DFT results

Crystal  Symmetry  Method  Remark  E_form [eV per atom]
MnZn4Sn intermetallic  #160  r2SCAN  doubtful  0.11
Au5Bi  P2/m  r2SCAN  -  0.08